Calculated properties

* Nb₆PbSi (#200): PET-OMat-S (machine-learned potential) (remark: doubtful: the cell and its end members may not have kept one structure) mixing energy relative to Nb₃Si and Nb₃Pb in the Pm3̄n structure 28.06 meV/atom